chalcopyrite copper gallium telluride (space group I-42d, tetragonal), temperature: 300, bands: hse06, carriers: electrons, doping: 19 by r2SCAN's bands fitted to HSE06's (with spin-orbit coupling) -> HSE06 band gap of the underlying bands, including spin–orbit coupling 1.18 eV